Simulation summary

Compound  Space group  Theory  Result  expt.
aluminum arsenate (AlAsO4)  I-4, No. 82  diffusion Monte Carlo on cohesion (with LDA's fixed nodes, against r²SCAN)  change in cohesive energy on going from DFT to diffusion QMC 0.09 eV/atom  -
Ga2Hf5N3  R-3m  DFT (r2SCAN)  total magnetic moment per atom 0.00 μB per atom  -
BiGaO4  P2/c, No. 13  hybrid DFT (HSE06)  ΔEf -1.18 eV/atom  -
Gd2S3-type yttrium oxide  -  DFT (r2SCAN)  ΔEf -3.77 eV/atom  Y2O3 (Ia-3): formation enthalpy -1905.3 kJ/mol (298 K)
Rb2Se2  P-62m  DFT (r2SCAN)  ΔEf -1.11 eV/atom  -
YHf2N  Cmmm  DFT (r2SCAN)  crystallographic density Dx 9.90 g cm⁻³; decomposition energy (negative if stable) 104 meV atom⁻¹; cohesive energy of the solid 6.33 eV/atom; total DOS at the Fermi energy 0.83 per eV per atom  -
Pd3Au7  C2/m, No. 12  DFT (r2SCAN)  ΔEf -0.10 eV/atom  -
Ti8AlC4  I4/m, No. 87  DFT (r2SCAN)  atomic volume 13.4 Å3/atom  -
VSe4I  C2/c, No. 15  r²SCAN+D4  total magnetic moment per atom 0.00 μB per atom  -
ZrTi4Be5  P4/mmm  PBEsol+DMFT at 600 K with a fixed double counting, paramagnetic  DMFT bandgap Eg in the PM phase 0.0 eV; DMFT mass enhancement 1/Z 1.16; Sommerfeld coefficient γ per formula unit from DMFT 5.4 mJ/(mol K²); largest unscreened (instantaneous) local moment along one axis within DMFT 1.71 Bohr magnetons; maximum persistent local magnetic moment along one axis in the paramagnetic state (DMFT) 0.10 Bohr magnetons  -
GaZr3N2  P63/mmc  DFT (r2SCAN)  ΔEf -1.48 eV/atom  -
(001)-oriented Cs2KMg2F7 surface  I4/mmm, No. 139  DFT (r2SCAN)  ionisation energy 5.74 eV  -